Formula; Space group; System; Method; Remark; Shortest Si–S separation, defect charge +4 [angstrom]; Δr(Si) from the lattice site, q = +4 [angstrom]; Shortest Si–S separation, defect charge +2 [angstrom]; Δr(Si) from the lattice site, q = +2 [angstrom]; Shortest Si–Se separation, defect charge +1 [angstrom]; Δr(Si) from the lattice site, q = +1 [angstrom]
triclinic ordered GeSe0.25S0.75; P-1, triclinic; substitutional silicon impurity at the sulfur site (Si_S), chemically ordered alloy, 2i site, 3 Ge neighbors, mean bond length 2.44 Å; DD-RSH-CAM; this charge state isn't settled; 2.39; 2.05; 2.24; 0.94; 2.43; 0.82